With SevenNet-l3i5 (machine-learned potential), we obtain for ordered Sn0.125Si0.875C in P3m1 (remark: without LO-TO splitting) a highest optical phonon frequency at Γ of 898 cm-1. With vdW-DF, we obtain for CoNiSi in P3m1 a mean density of states in a window of roughly ±0.2 eV centred on E_F of 0.722 states/eV per atom. Calculations on a two-dimensional structure of BiSbSnTe4 (biaxial in-plane strain ε = +2%) with DFT (PBEsol) yield an ionization potential (IP) of 5.12 eV. Calculations on Al3GaN6Sc2 in Cm ((100)-plane biaxial strain: -2%) with PET-OMAD-S+D3(BJ) (machine-learned potential) yield a total energy per atom referenced to zero strain of 12.95 meV atom⁻¹ and a direction-averaged in-plane stress σ_ip (positive for tension) of -11.47 GPa. Calculations on BiLi2NbO6 in R-3 ((0001)-plane biaxial strain: +0.75%) with DFT (PBEsol) yield a hole effective mass (harmonic mean over directions) of 2.172 m_0. With GW (G0W0@PBE), we obtain for tungsten ditelluride in R3m a calculated minimum direct energy gap of 1.511 eV. Calculations on CuNSr in P63/mmc with vdW-DF2 yield a bulk modulus B_0 of 75 GPa. Calculations on rock-salt YbS in Fm-3m with DFT (PBE) yield an electron effective mass m* of 0.36 m_0. With DFT (PBEsol), we obtain for F3PY2 in Cmmm (under 2 GPa) (remark: without LO-TO splitting) a highest optical phonon frequency at Γ of 535 cm-1. Calculations on hexagonal cadmium sulfide (strained +2.25% in shear between [0001] and [1-100]) with CHGNet 0.3.0 (machine-learned potential) yield a total energy per atom referenced to zero strain of 0.216 meV atom⁻¹ and a shear stress of 0.137 GPa. Calculations on InGa3NSb3 in R3m with PET-OMAD-S (machine-learned potential) (remark: without LO-TO splitting) yield a highest optical phonon frequency at Γ of 427 cm-1. Calculations on zinc metasilicate in Imm2 ((010) in-plane biaxial strain of +2%, no out-of-plane cell relaxation) with PET-OMat-S (machine-learned potential) yield a total energy per atom referenced to zero strain of 11.91 meV atom⁻¹ and a direction-averaged in-plane stress σ_ip (positive for tension) of 10.02 GPa.